Calculated properties

DFT-PBE predicts that the neutral V_{O} defect in O3-NaRhO2 [R-3m] (supercell size: 28 atoms, reference: pure elements) (remark: doubtful: it includes the strain energy of another functional's geometry) has an E_form of 2.86 eV.

DFT-PBEsol gives a neutral In vacancy in ScInO3 [R32] (40-atom cell, from the pure elements) an E_form of 8.39 eV.

RPBE predicts that the neutral Sn_{Hf} defect (4-fold site) in ordered HfSn0.5Si0.5O4 [I-4m2] (supercell size: 48 atoms, reference: pure elements) (remark: doubtful: it includes the strain energy of another functional's geometry) has an E_form of 6.21 eV.

DFT-PBEsol predicts that a neutral Sc vacancy (6-fold site) in Sc2GaAlO6 [Cm] (30-atom cell, from the pure elements) has an E_form of 11.84 eV.

r2SCAN+D3(BJ) predicts that the neutral La_{Y} defect in lanthanum yttrium oxide [R32] (supercell size: 40 atoms, reference: pure elements) has an E_form of 0.51 eV.

MACE-MPA-0 (machine-learned potential) predicts that the neutral S_{Tl} defect in erniggliite (Tl2As2SnS6) (supercell size: 33 atoms, reference: pure elements) has an E_form of 1.67 eV.

LAK predicts that the neutral V_{Mo} defect in MoSi3C4 [P3m1] (supercell size: 32 atoms, reference: pure elements) (remark: doubtful: it includes the strain energy of another functional's geometry) has an E_form of 1.84 eV.

PET-OMAD-S+D3(BJ) (machine-learned potential) gives the neutral V_{Zr} defect in zirconium diselenide [Pca21] (Se-rich limit, 24-atom supercell) an E_form of 1.97 eV.

MACE-MPA-0 (machine-learned potential) predicts that the neutral V_{Mo} defect (site 2 of 2) in molybdenum phosphide [P63/mmc] (Mo-rich limit, 32-atom supercell) has an E_form of 2.11 eV.

DFT-PBEsol predicts that the neutral V_{Th} defect in ThRu2Ge2 [I4/mmm] (supercell size: 25 atoms, reference: pure elements) has an E_form of 5.03 eV.

rev-vdW-DF2 gives the neutral Sb_{Te} defect (next to 3 Ga) in Ge2SbGaTe5 [P3m1] (supercell size: 36 atoms, reference: pure elements) an E_form of 0.62 eV.

SevenNet-0+D3(BJ) (machine-learned potential) gives a neutral N vacancy in Si2N2O [Cmc21] (30-atom cell, from the pure elements) an E_form of 5.35 eV.